DFT results

ordered Ge0.25Si0.75O2 (P2/m, no. 10), point defect N_O (site 3 of 4), substitution level 1/32 by PBEsol0 -> calculated HOMO-LUMO energy gap ΔE_HL 3.678 eV, net spin magnetization integrated over the cell 1 Bohr magnetons, largest local spin magnetic moment μ_spin 0.610 Bohr magnetons
wurtzite CdTe (P63mc, no. 186), neutral point defect Cd_i, supercell size: 36 atoms by HSE06@PBE -> calculated HOMO-LUMO energy gap ΔE_HL 0.661 eV
ordered Ge1.5Si1.5N4 (R3, no. 146), point defect In_Ge, substitution level 1/6 by HSE06+D3(BJ) -> calculated HOMO-LUMO energy gap ΔE_HL 0.334 eV
ordered Ge0.75Si0.25 (P-3m1, no. 164), point defect P_Si, substitution level 1/8 by DFT-PBE -> calculated HOMO-LUMO energy gap ΔE_HL 0.000 eV
manganite (HMnO2) by DFT-PBE (remark: not the ground state) -> calculated HOMO-LUMO energy gap ΔE_HL 0.000 eV
AgCuHgI4 (P222), Sb substituting for Hg, 1 in 4 by DFT-PBE -> calculated HOMO-LUMO energy gap ΔE_HL 0.000 eV
LiNbO3-type MgO3Si, neutral point defect V_Si, supercell size: 40 atoms by PBE0 (remark: doubtful: the step to a band edge, which was taken from another method's bands, may not hold here) -> calculated HOMO-LUMO energy gap ΔE_HL 0.000 eV
C2K2Pd (P-3m1, no. 164), neutral point defect C_i, supercell size: 30 atoms by HSE06@PBE -> calculated HOMO-LUMO energy gap ΔE_HL 0.779 eV
B20 CoSi (P213, no. 198), point defect As_Si, substitution level 1/16 by DFT-PBEsol -> calculated HOMO-LUMO energy gap ΔE_HL 0.000 eV
PtI2 (P-1), Au substituting for Pt, 1 in 12 by DFT-PBEsol -> calculated HOMO-LUMO energy gap ΔE_HL 0.000 eV
ordered InP0.25As0.75 (R3m, no. 160), point defect C_As (site 1 of 3), substitution level 1/12 by DFT-r2SCAN -> calculated HOMO-LUMO energy gap ΔE_HL 0.000 eV, calculated maximum gap around the Fermi energy 0.202 eV
Si5Sn (P3m1, no. 156) by WC -> calculated HOMO-LUMO energy gap ΔE_HL 0.000 eV
AsGa, point defect Te_As, substitution level 1/16 by PBE+D3 -> calculated HOMO-LUMO energy gap ΔE_HL 0.000 eV
In2AlAs2Sb (P3m1), Cd substituting for In (next to 3 As and 1 Sb), 25% Cd by DFT-r2SCAN -> calculated HOMO-LUMO energy gap ΔE_HL 0.000 eV
Ga3SbAs2 (P3m1), neutral As vacancy (site 1 of 4), 48-atom cell by DFT (LDA) -> calculated HOMO-LUMO energy gap ΔE_HL 0.000 eV
NbP (I41md, no. 109), point defect As_P, substitution level 1/18 by DFT-PBEsol -> calculated HOMO-LUMO energy gap ΔE_HL 0.046 eV
AlBNP (P-6m2, no. 187), point defect Pb_Al, substitution level 1/9 by BLYP+D3 -> calculated HOMO-LUMO energy gap ΔE_HL 0.000 eV
Cu2InGaO4 (P-3m1), Pt substituting for Cu, 1 in 8 by DFT-HSE06 -> calculated HOMO-LUMO energy gap ΔE_HL 0.566 eV, net spin magnetization integrated over the cell 1 Bohr magnetons, largest local spin magnetic moment μ_spin 0.453 Bohr magnetons
IrS2 (Pnma, no. 62), point defect As_S (site 4 of 4), substitution level 1/32 by DFT-PBEsol -> calculated HOMO-LUMO energy gap ΔE_HL 0.000 eV
SnGe9Si2 (P3m1), neutral Sn-on-Ge antisite (site 5 of 9), 36-atom cell by DFT (LDA) -> calculated HOMO-LUMO energy gap ΔE_HL 0.000 eV
wurtzite HgS by DFT (LDA) -> calculated HOMO-LUMO energy gap ΔE_HL 0.000 eV
ordered Sn0.25Ge0.75 (P3m1, no. 156) by DFT-HSE06 (remark: doubtful: the step to a band edge, which was taken from another method's bands, may not hold here) -> calculated HOMO-LUMO energy gap ΔE_HL 0.000 eV
GaAl2AsSb2 (Pm), neutral As vacancy (next to 2 Al and 2 Ga), 24-atom cell by SCAN (remark: doubtful: the moment doesn't fit the electron count, so bands are partly filled on this k-mesh) -> calculated HOMO-LUMO energy gap ΔE_HL 0.000 eV
In3Ga2P2As3 (R3m), Si substituting for As (site 3 of 3), 16.7% Si by SCAN -> calculated HOMO-LUMO energy gap ΔE_HL 0.000 eV